{"compound": "WMoCo6", "space_group": "P-6m2", "system": "-1.5% uniaxial strain along [11-20]", "method": "PBE", "density of states within about 0.2 eV of the Fermi level [states/eV per atom]": 0.730, "spin polarisation near the Fermi level [%]": -12.27, "largest spin moment on one atom [μB]": 0.386, "energy relative to the unstrained cell [meV/atom]": 3.407, "uniaxial stress, positive in tension [GPa]": -6.124}
{"compound": "Ti3Cu", "space_group": "Pm-3n", "method": "PET-OMat-S (machine-learned potential)", "remark": "without LO-TO splitting", "top optical phonon [cm-1]": 293}